Calculated properties

[rev-vdW-DF2] Ge2SbAlSe5 in P3m1, +1.6% biaxial strain in the (0001) plane, other dimensions held: calculated band gap = 0.46 eV